First-principles data

Calculations on CaPd4In2 (space group P42/mnm) with r2SCAN yield an E$_f$ of -0.57 eV per atom.
Calculations on ZrSc$_3$O (space group #8) with r2SCAN yield an E$_f$ of -1.27 eV per atom.